Simulation summary

Within HSE06+SOC, a HgZnSe (Hg fraction 0.5625)/HgCdS (Hg fraction 0.5625) heterostructure on a (001) InP substrate is found to have an E_c(Hg0.5625Cd0.4375S) - E_c(Hg0.5625Zn0.4375Se) of -0.0804 eV, an E_v(Hg0.5625Zn0.4375Se) - E_v(Hg0.5625Cd0.4375S) of 0.434 eV, a computed band gap of Hg0.5625Zn0.4375Se of 0.690 eV and a computed band gap of Hg0.5625Cd0.4375S of 1.04 eV.
a GeI2/WSe2 van der Waals heterostructure was studied in r2SCAN+rVV10 with HSE06 band edges (remark: this method failed a lab check: barrier for holes), where its E_v(WSe2) - E_v(GeI2) equals 1.02 eV.
Within r2SCAN+rVV10, PtCoO2(01-12) [R-3m]/LiRhO2(10-14) [R-3m] (remark: this method failed a lab check: work of separation) is found to have a work of interfacial separation of 2.32 J/m2.
a SiSn (Sn fraction 0.03125)/SiGe (Ge fraction 0.1875) heterostructure on a (001) Si0.4375Ge0.5625 substrate was studied in HSE06+SOC, where its E_c(Si0.8125Ge0.1875) - E_c(Si0.96875Sn0.03125) equals 0.0725 eV, its E_v(Si0.96875Sn0.03125) - E_v(Si0.8125Ge0.1875) equals -0.0482 eV, its computed band gap of Si0.96875Sn0.03125 equals 0.782 eV and its computed band gap of Si0.8125Ge0.1875 equals 0.806 eV.
Fm-3m Pt(110) on I41/amd LuVO4(100) was studied in r2SCAN+rVV10 with HSE06 band edges (remark: this method failed a lab check: a barrier's change between two metals on one substrate), where its n-type Schottky barrier equals 0.896 eV and its p-type Schottky barrier equals 3.53 eV.
Within r2SCAN+rVV10 with HSE06 band edges, I4/mmm NbGa3(112) on P21/c Bi2O3(010) (remark: this method failed a lab check: a barrier's change between two metals on one substrate) is found to have an n-type Schottky barrier of 0.759 eV and a p-type Schottky barrier of 2.30 eV.
Within r2SCAN+rVV10, TiSe2(0001) [P-3m1]/Ti2AlN(0001) [P6_3/mmc] is found to have a work of interfacial separation of 2.53 J/m2, a shortest interfacial contact distance of 2.44 Å and a contact potential difference Φ(TiSe2) − Φ(Ti2AlN) of 0.661 eV.
Within r2SCAN+rVV10 with HSE06 band edges, R-3m Bi(01-12) on P21/c TaON(11-1) (remark: this method failed a lab check: a barrier's change between two metals on one substrate) is found to have an n-type Schottky barrier of 0.439 eV and a p-type Schottky barrier of 2.64 eV.